Simulation summary

Crystal; Symmetry; System; Theory; Strain energy at 1.4% shear strain [meV atom⁻¹]; Strain energy at 3.5% shear strain [meV atom⁻¹]; Strain energy at 7% shear strain [meV atom⁻¹]; Strain energy at 10.5% shear strain [meV atom⁻¹]; Strain energy at 14% shear strain [meV atom⁻¹]; Strain energy at 17.5% shear strain [meV atom⁻¹]
Si; Fd3̄m; periodically ordered alloy containing 1 C_Si per 32 Si lattice sites, neutral Si31C cell of symmetry I-43m, in shear on (111) along [11-2], other stresses relaxed; DFT (r2SCAN); 0.7; 4.6; 17.7; 38.2; 64.7; 95.9